{"formula": "orthorhombic RuBiPb", "sg": "#43", "xc": "HSE", "heat of formation [eV atom⁻¹]": 0.1}
{"formula": "orthorhombic Ag2CrGaF8", "sg": "#65", "case": "neutral Ag-site vacancy, 24-site supercell", "xc": "GGA-PBEsol", "M_tot per cell [μB]": 5, "maximum site-projected spin moment [μB]": 2.229}
{"formula": "orthorhombic ordered Ta0.5Nb1.5C", "sg": "#26", "xc": "PET-OMat-S (machine-learned potential)", "heat of formation [eV atom⁻¹]": -0.5}
{"formula": "orthorhombic Pt2AgCuAl4", "sg": "#25", "xc": "WC", "electronic density of states near the Fermi level (within about 0.4 eV) [states/eV per atom]": 0.267}
{"formula": "tetragonal La2Sc2Sb2P(1 0 0) surface", "sg": "#139", "case": "4.8 Å thin film", "xc": "r²SCAN+SOC", "electronic density of states near the Fermi level (within about 0.2 eV) [states/eV per atom]": 1.164}
{"formula": "tetragonal SrRhGe3(1 0 0) surface", "sg": "#107", "case": "6.6 Å thin film", "xc": "GGA-PBEsol", "surface energy per unit area [J/m^2]": 1.0}
{"formula": "tetragonal CuAl7", "sg": "#123", "case": "neutral Al-site vacancy (site 1 of 4), 32-site supercell", "xc": "SG4", "electronic density of states near the Fermi level (within about 0.4 eV) [states/eV per atom]": 0.384}
{"formula": "rhombohedral Pt3Ni(11-20) surface", "sg": "#166", "case": "4.1 Å thin film", "xc": "HSE03", "total magnetic moment per atom [μ_B/atom]": 0.8}